First-principles data

## Sr2PtGa7 (P-4m2)
DFT-r2SCAN results
NN Ga–Ga separation: 2.57 Å
first-neighbor distance r(Pt–Ga): 2.57 Å
first-neighbor distance r(Sr–Ga): 3.33 Å